First-principles data

Calculations on a Hf atom occupying a C lattice site (Hf_C) in 4H-SiC (P63mc) (at the 2b Wyckoff position with 4 Si nearest neighbours, average distance 1.88 Å) with HSE06 yield a r_min(Hf–C), charge state q = +3 of 2.18 Å, a hafnium displacement from the lattice site in the +3 charge state of 1.54 Å, a r_min(Hf–C), charge state q = +2 of 2.18 Å, a hafnium displacement from the lattice site in the +2 charge state of 1.50 Å, a r_min(Hf–C), charge state q = +1 of 2.23 Å and a hafnium displacement from the lattice site in the +1 charge state of 1.45 Å.